{"compound": "FeCo3PtNi3", "space_group": "P4mm", "method": "AM05", "magnetization M [μ_B/atom]": 1.3}
{"compound": "intermetallic Cr₂In", "space_group": "I4/mmm", "system": "(101) facet, 8.6 Å film", "method": "r²SCAN", "density of electronic states g(E) within roughly 0.2 eV on either side of the Fermi level [states/eV per atom]": 0.652}
{"compound": "hafnium tin sulfide (HfSn₂S₆)", "space_group": "C2/m", "system": "freestanding sheet, 2 layers", "method": "HSE06@PBE", "ionization potential [eV]": 7.2}
{"compound": "intermetallic RhPt", "space_group": "P4/mmm", "system": "(110) facet, 5.8 Å film", "method": "revPBE", "density of electronic states g(E) within roughly 0.2 eV on either side of the Fermi level [states/eV per atom]": 1.836}